Computed values

We ran r²SCAN+rVV10 on CuHg<sub>2</sub>Be<sub>2</sub>GaTe<sub>6</sub> (P2<sub>1</sub>) and found that its enthalpy of formation is -0.28 eV atom⁻¹.
We ran r²SCAN+rVV10 on RbCu<sub>2</sub>NbSe<sub>2</sub>S<sub>2</sub> (Ama2) and found that its enthalpy of formation is -0.93 eV atom⁻¹.
We ran HSE06+D3 on InSiSe<sub>3</sub> (P-31m) and found that its enthalpy of formation is -0.60 eV atom⁻¹.
We ran r²SCAN on Ni<sub>3</sub>IrO<sub>4</sub> (Pm-3m) and found that its enthalpy of formation is -0.62 eV atom⁻¹.
We ran r²SCAN on Rb3Bi7O9Se3 (P63) and found that its enthalpy of formation is -1.21 eV atom⁻¹.
We ran r²SCAN on Er<sub>3</sub>Au<sub>3</sub>Sb<sub>4</sub> (I-43d) and found that its enthalpy of formation is -0.90 eV atom⁻¹.
When NaPd<sub>7</sub>CdTlB<sub>2</sub> (Pmma) is calculated with r²SCAN, the enthalpy of formation is -0.28 eV atom⁻¹.
When Sr<sub>4</sub>Co<sub>3</sub>IrO<sub>12</sub> (Im-3m) is calculated with r²SCAN, the enthalpy of formation is -1.94 eV atom⁻¹.
When Na<sub>6</sub>Bi<sub>2</sub>O (R-3) is calculated with r²SCAN+rVV10, the enthalpy of formation is -0.67 eV atom⁻¹.
When VRe<sub>2</sub>N<sub>2</sub> (P6<sub>3</sub>/mmc) is calculated with r²SCAN, the enthalpy of formation is -0.61 eV atom⁻¹.
When Ni<sub>16</sub>Pt<sub>16</sub>Ge<sub>6</sub>Si<sub>24</sub>BAs (P1) is calculated with r²SCAN, the enthalpy of formation is -0.51 eV atom⁻¹.
When ZnFe<sub>7</sub>Si<sub>4</sub>O<sub>16</sub> (P2<sub>1</sub>/c) is calculated with r²SCAN+U, the enthalpy of formation is -2.21 eV atom⁻¹.
We ran r²SCAN on BaSrTiO<sub>4</sub> (Pnma) and found that its enthalpy of formation is -3.30 eV atom⁻¹. In the lab, BaSrTiO4 (phase not stated) shows a formation enthalpy of -2276.1 kJ/mol.
When Zr<sub>3</sub>SbO<sub>8</sub> (P1) is calculated with r²SCAN, the enthalpy of formation is -3.12 eV atom⁻¹.
When Ba<sub>2</sub>Ca<sub>3</sub>B<sub>2</sub>C<sub>3</sub>N<sub>4</sub> (Fmmm) is calculated with r²SCAN, the enthalpy of formation is -0.91 eV atom⁻¹.
When YSc<sub>5</sub>N<sub>6</sub> (C2/m) is calculated with r²SCAN, the enthalpy of formation is -2.10 eV atom⁻¹.
We ran r²SCAN on CuGe<sub>2</sub>As<sub>3</sub> (Cc) and found that its enthalpy of formation is -0.06 eV atom⁻¹.
We ran r²SCAN+rVV10 on RbClO<sub>4</sub> (P-3m1) and found that its enthalpy of formation is -0.71 eV atom⁻¹. Experiment gives RbClO4 (Pnma) a formation enthalpy of -103.87 kcal/mol, or -0.75071 eV/atom (298 K).
When CsY<sub>30</sub>N<sub>30</sub> (Fmmm) is calculated with r²SCAN+rVV10, the enthalpy of formation is -1.92 eV atom⁻¹.
We ran r²SCAN on Mn<sub>2</sub>Fe<sub>9</sub>Hg<sub>3</sub> (P4/mmm) and found that its enthalpy of formation is 0.07 eV atom⁻¹.
When TiGe<sub>2</sub>O<sub>6</sub> (Pbcn) is calculated with HSE06, the enthalpy of formation is -2.14 eV atom⁻¹.
When LaPd3Be2 (P6/mmm) is calculated with r²SCAN, the enthalpy of formation is -0.69 eV atom⁻¹.
We ran r²SCAN on Ag<sub>2</sub>MgSeI<sub>2</sub> (Cmc2<sub>1</sub>) and found that its enthalpy of formation is -0.65 eV atom⁻¹.
When Pd<sub>4</sub>S (I4/mmm) is calculated with r²SCAN, the enthalpy of formation is -0.15 eV atom⁻¹. In the lab, Pd4S (P-421c) shows a formation enthalpy of -16.5 kcal/mol (298 K).